First-principles data

* gallium aluminum antimonide (GaAlSb2) (P-4m2), point defect K_i, ordered alloy, under the most favorable growth conditions for the defect, Δμ_K = -1.03 eV relative to the elemental phase: r2SCAN+rVV10 with HSE06 band edges + a hydrogenic model with r2SCAN's band mass (remark: a lower state may be missing; not checked against measurements) energy of formation for net charge 0 with the electron chemical potential at the VBM 2.67 eV
* ceria (CeO2) (Fm-3m), point defect Be_Ce, dopant-favourable growth limit, (Δμ_Be, Δμ_Ce) = (-4.85, -8.97) eV with respect to the elements: r2SCAN with HSE06 band edges (remark: not checked against measurements) energy of formation for net charge +4 with the electron chemical potential at the VBM 0.01 eV, energy of formation for net charge +3 with the electron chemical potential at the VBM 0.83 eV, energy of formation for net charge +2 with the electron chemical potential at the VBM 1.75 eV, energy of formation for net charge +1 with the electron chemical potential at the VBM 3.73 eV, energy of formation for net charge 0 with the electron chemical potential at the VBM 5.16 eV, energy of formation for net charge -1 with the electron chemical potential at the VBM 7.25 eV
* galena (PbS) (Fm-3m), point defect Ag_i, dopant-favourable growth limit, μ_Ag − μ_Ag(elemental) = 0 eV: r2SCAN+rVV10 with HSE06 band edges (remark: a lower state may be missing; not checked against measurements) energy of formation for net charge +1 with the electron chemical potential at the VBM 0.97 eV, defect formation energy at mid-gap 1.37 eV
* indium aluminum phosphide (InAl3P4) (P-43m), point defect Mn_Al, ordered alloy, under the most favorable growth conditions for the defect, Δμ_Mn = -1.01 eV and Δμ_Al = -1.28 eV relative to the elemental phases: r2SCAN with HSE06 band edges (remark: the defect may not keep this charge in a larger cell; not checked against measurements) energy of formation for net charge -2 with the electron chemical potential at the VBM 5.08 eV
* tellurobismuthite (Bi2Te3), vanadium at the Bi position, dopant-favourable growth limit, (Δμ_V, Δμ_Bi) = (-0.91, -0.11) eV with respect to the elements: r2SCAN+rVV10 with HSE06 band edges (remark: the defect may not keep this charge in a larger cell; not checked against measurements) energy of formation for net charge +1 with the electron chemical potential at the VBM 0.88 eV
* cubic Y2O3 (Ia-3), Sr on Y's site, on the 8a site with 6 O neighbours at a mean 2.28 Å, in the growth that favours it most, with chemical potentials relative to the elements of -4.89 eV for Sr and -8.04 eV for Y: r2SCAN with HSE06 band edges (remark: not checked against measurements) energy of formation for net charge +1 with the electron chemical potential at the VBM 1.34 eV
* MgZnO2 (Pmc21), La on Zn's site, an ordered alloy, in the growth that favours it most, with chemical potentials relative to the elements of -4.26 eV for La and 0 eV for Zn: r2SCAN with HSE06 band edges (remark: the host itself is unstable; the chemical potentials are unsure; not converged with the cell's size; not checked against measurements) energy of formation for net charge +1 with the electron chemical potential at the VBM -1.49 eV, defect formation energy at mid-gap 0.45 eV
* monoclinic ZrO2, point defect Ag_Zr, each chemical potential set to the energy per atom of the pure element: DFT-HSE06 (remark: a hybrid suits this metal reservoir poorly; not checked against measurements) energy of formation for net charge +1 with the electron chemical potential at the VBM 12.05 eV
* BiSbTe3 (P2/m), point defect Li_Sb, ordered alloy, under the most favorable growth conditions for the defect, Δμ_Li = -1.77 eV and Δμ_Sb = -0.33 eV relative to the elemental phases: r2SCAN+rVV10 with HSE06 band edges + a hydrogenic model with r2SCAN's band mass (remark: an unsure finite-size correction; not checked against measurements) energy of formation for net charge 0 with the electron chemical potential at the VBM 0.64 eV, energy of formation for net charge -1 with the electron chemical potential at the VBM 0.64 eV
* Al4Sb3As (P-43m), point defect Ag_i, ordered alloy, under the most favorable growth conditions for the defect, Δμ_Ag = 0 eV relative to the elemental phase: r2SCAN+rVV10 with HSE06 band edges (remark: a lower state may be missing; the defect may not keep this charge in a larger cell; not checked against measurements) energy of formation for net charge +2 with the electron chemical potential at the VBM 1.08 eV
* InAl3As4 (P-43m), Ge on As's site, an ordered alloy, in the growth that favours it most, with chemical potentials relative to the elements of 0 eV for Ge and -0.78 eV for As: r2SCAN with HSE06 band edges (remark: not checked against measurements) energy of formation for net charge 0 with the electron chemical potential at the VBM 1.29 eV, energy of formation for net charge -1 with the electron chemical potential at the VBM 1.78 eV, defect formation energy at mid-gap 0.70 eV
* luzonite Ga3AlAs4 (P-43m), P on Ga's site, an ordered alloy, in the growth that favours it most, with chemical potentials relative to the elements of -0.24 eV for P and -0.9 eV for Ga: r2SCAN with HSE06 band edges (remark: the defect may not keep this charge in a larger cell; not checked against measurements) energy of formation for net charge -2 with the electron chemical potential at the VBM 5.79 eV
* Al8SbAs7 (F-43m), point defect K_Al, ordered alloy, 16e Wyckoff site, 4-fold As coordination, average bond length 2.48 Å, defect-favouring growth limit, μ_K = -1.19 eV and μ_Al = -0.47 eV referenced to the pure elements: r2SCAN with HSE06 band edges (remark: not converged with the cell's size; not checked against measurements) energy of formation for net charge 0 with the electron chemical potential at the VBM 4.32 eV, energy of formation for net charge -2 with the electron chemical potential at the VBM 5.96 eV
* gallium aluminum phosphide (GaAl3P4) (P-43m), point defect Si_Al, ordered alloy, under the most favorable growth conditions for the defect, Δμ_Si = -0.25 eV and Δμ_Al = -1.38 eV relative to the elemental phases: r2SCAN with HSE06 band edges + a hydrogenic model with r2SCAN's band mass (remark: not checked against measurements) energy of formation for net charge 0 with the electron chemical potential at the VBM 0.93 eV
* magnesium cadmium telluride (Mg3CdTe4) (P-43m), point defect Pd_Mg, ordered alloy, under the most favorable growth conditions for the defect, Δμ_Pd = -0.45 eV and Δμ_Mg = -1.76 eV relative to the elemental phases: r2SCAN+rVV10 with HSE06 band edges (remark: not checked against measurements) energy of formation for net charge +2 with the electron chemical potential at the VBM 1.34 eV, energy of formation for net charge +1 with the electron chemical potential at the VBM 1.23 eV, energy of formation for net charge 0 with the electron chemical potential at the VBM 1.83 eV, energy of formation for net charge -1 with the electron chemical potential at the VBM 3.26 eV, energy of formation for net charge -2 with the electron chemical potential at the VBM 5.65 eV, defect formation energy at mid-gap 1.83 eV
* α-SnO (P4/nmm), interstitial Mn, in the growth that favours it most, with chemical potentials relative to the elements of -1.19 eV for Mn: r2SCAN+rVV10 with HSE06 band edges (remark: an unsure finite-size correction; a lower state may be missing; not checked against measurements) energy of formation for net charge +2 with the electron chemical potential at the VBM 3.30 eV, energy of formation for net charge +1 with the electron chemical potential at the VBM 2.77 eV, defect formation energy at mid-gap 2.91 eV